{"formula": "TlMo2O2Cl7", "sg": "P-1, #2", "case": "Sb_Mo defect (5-fold site), 1 in 8", "xc": "DD-RSH-CAM", "remark": "doubtful: the result may have an error that comes from the set-up or the analysis", "maximum spin magnetic moment on a single atom [μB]": 0.534}
{"formula": "ZnAl2O4 spinel", "sg": "Fd-3m", "case": "Pt substituting for Zn, 1 in 4", "xc": "DFT (PBEsol)", "remark": "doubtful: two programs disagree under PBEsol", "maximum spin magnetic moment on a single atom [μB]": 1.048}
{"formula": "D03 Mg3Tb", "xc": "DFT (PBEsol)", "maximum spin magnetic moment on a single atom [μB]": 5.669}
{"formula": "LaYMo2O8", "sg": "I-4m2", "xc": "HISS", "maximum spin magnetic moment on a single atom [μB]": 0.547}